First-principles data

At the r²SCAN on r²SCAN+rVV10 geometries level, a C atom (in C2H6In; bonded to 3 H and In; one of 2 alike) of the adsorbed product of the step O-H* + InMe3 → O-InMe2* + CH4 on hydroxylated m-HfO2(-111) termination (per nm²: 2.3 terminal OH, 2.3 μ-OH, 2.3 H2O) (coverage 0.76 per nm²) (remark: the product may have lower forms) shows a C Bader charge (ground state) of -0.35 e, a net Bader charge of the core-ionized carbon atom, core-hole charge included of -1.18 e, an adsorbate Bader electron gain in the core-hole state (overstates charge transfer) of 0.13 and a range of initial-state C 1s core-level shifts among like atoms (max − min) of 0.16 eV.